We ran r²SCAN on an Y3MgRuIr2Zn2(0 3 1) slab (No. 38) (Zn termination above Y and, on the other side, MgZn termination above RuIr2) and found that its averaged surface energy E_surf is 1.37 J/m2 and its isotropic part of the mean tensile surface stress is 1.5 N/m.
When a φ-Mn3Al10(0001) slab (Al termination above 3 Al and, on the other side, 3 Al termination above Mn3Al3) is calculated with r²SCAN, the averaged surface energy E_surf is 1.42 J/m2 and the isotropic part of the mean tensile surface stress is 0.6 N/m.
When a ScZrN2(0 0 1) slab (No. 123) (ScN termination above ZrN and, on the other side, ZrN termination above ScN) is calculated with r²SCAN, the averaged surface energy E_surf is 1.56 J/m2 and the isotropic part of the mean tensile surface stress is 3.4 N/m.
We ran r²SCAN on a GdFe4B(0001) slab (No. 191) (GdFe2 termination above 3 Fe and, on the other side, 3 Fe termination above GdB2) and found that its averaged surface energy E_surf is 2.33 J/m2 and its isotropic part of the mean tensile surface stress is 0.4 N/m.
We ran r2SCAN+U on the (201) surface of Sr3CoNb2O9 (C2/m) (ending in Sr2O2 (out of Sr3O3) over CoNb2O6 and, on the other side, ending in SrO (out of Sr3O3) over CoNb2O6) and found that its averaged surface energy E_surf is 1.08 J/m2 and its isotropic part of the mean tensile surface stress is 1.0 N/m.
We ran r²SCAN on a La7GdO12(1 1 1) slab (No. 24) (O termination above 2 O and, on the other side, 3 O termination above 3 O and 3 O) and found that its averaged surface energy E_surf is 0.77 J/m2, its occupied surface-state level above the bulk VBM is 0.49 eV, its onset of empty surface states below the bulk CB edge is 0.32 eV and its isotropic part of the mean tensile surface stress is 0.5 N/m.
We ran r²SCAN on a Ba5Ga2Al3Sn(10-11) slab (No. 187) (Ba termination above half a plane of Ba and GaAl2Sn and, on the other side, half a plane of Ba termination above Al) and found that its averaged surface energy E_surf is 0.67 J/m2 and its isotropic part of the mean tensile surface stress is 0.8 N/m.
When an anti-Th3P4-type Pr4Bi3(2 1 1) slab (Pr termination above Pr and Bi and, on the other side, Pr termination above Bi) is calculated with r2SCAN+rVV10, the averaged surface energy E_surf is 0.99 J/m2 and the isotropic part of the mean tensile surface stress is 0.3 N/m.
We ran r²SCAN on an AgMo6S8(10-11) slab (No. 148) (Ag termination above S and, on the other side, S termination above MoS) and found that its averaged surface energy E_surf is 0.52 J/m2 and its isotropic part of the mean tensile surface stress is -1.3 N/m.
When the (01-12) surface plane of shandite (Ni3Pb2S2) (S termination above 2 Ni and, on the other side, NiPb2 termination above S) is calculated with r²SCAN, the averaged surface energy E_surf is 0.87 J/m2 and the isotropic part of the mean tensile surface stress is 1.2 N/m.
We ran r²SCAN on a ZnBe3Se4(1 1 0) slab (No. 215) (Se termination above 2 Be and, on the other side, ZnBeSe2 termination above Se) and found that its averaged surface energy E_surf is 0.49 J/m2, its onset of empty surface states below the bulk CB edge is 0.37 eV and its isotropic part of the mean tensile surface stress is 0.5 N/m.
When a Ni3AuSi6(10-11) slab (No. 166) (Si termination above Si, Ni and Au and, on the other side, Si termination above Ni and Si) is calculated with r²SCAN, the averaged surface energy E_surf is 1.61 J/m2 and the isotropic part of the mean tensile surface stress is 1.4 N/m.
We ran r²SCAN on the (110) surface of BiCu3S4 (I-42m) (ending in half a plane of S over 2 Cu and, on the other side, ending in half a plane of S over BiCuS2) and found that its averaged surface energy E_surf is 0.40 J/m2 and its isotropic part of the mean tensile surface stress is 0.4 N/m.
When an ordered CdSnSb1.5P0.5(1 1 0) slab (No. 5) (Cd termination above P and, on the other side, Sb termination above Cd) is calculated with r2SCAN+rVV10, the averaged surface energy E_surf is 0.62 J/m2 and the isotropic part of the mean tensile surface stress is 0.9 N/m.
We ran r²SCAN on a HfRuSi(0001) slab (No. 189) (Hf3Si termination above Ru3Si2 and, on the other side, Ru3Si2 termination above Hf3Si) and found that its averaged surface energy E_surf is 2.79 J/m2 and its isotropic part of the mean tensile surface stress is 2.0 N/m.
When a Rh3ZnIn3(10-11) slab (No. 166) (Rh2ZnIn termination above RhIn2 and, on the other side, RhIn2 termination above Rh2ZnIn) is calculated with r²SCAN, the averaged surface energy E_surf is 1.18 J/m2 and the isotropic part of the mean tensile surface stress is 2.7 N/m.